Simulation summary

Task: estimate the GW (G₀W₀@PBE) result for ZrSrO3 (Pm-3m) (at 20 GPa).
Answer: calculated bandgap energy 5.22 eV